Crystal & Symmetry & Functional & Hole effective mass m$_h$* harmonically averaged over directions [m_0] \\
\hline
K3SeF & Pm-3m & SCAN & 0.919 \\